First-principles data

Compound & Space group & Method & zT_max (n-type, 300 K, calculated κ$_{lat}$) \\
\hline
kesterite Cu2ZnGeS4 & I-4 & derived from AMSET without the carriers' screening of phonons (r²SCAN's bands fitted to HSE06's, with spin-orbit coupling), and from the phonons' Boltzmann equation (r²SCAN+rVV10) & 0.0182 \\
chalcopyrite CuAlS$_{2}$ & I$\bar{4}$2d & derived from AMSET without the carriers' screening of phonons (r²SCAN's bands fitted to HSE06's, with spin-orbit coupling), and from the phonons' Boltzmann equation (r²SCAN) & 0.0377 \\
ilmenite-type CuVO3 & R-3 & derived from AMSET without the carriers' screening of phonons (r²SCAN's bands fitted to HSE06's, with spin-orbit coupling), and from the phonons' Boltzmann equation (r²SCAN+U) & 0.127 \\
CuGaSeS & I2$_{1}$2$_{1}$2$_{1}$ & derived from AMSET without the carriers' screening of phonons (r²SCAN's bands fitted to HSE06's, with spin-orbit coupling), and from the phonons' Boltzmann equation (r²SCAN) & 0.0202 \\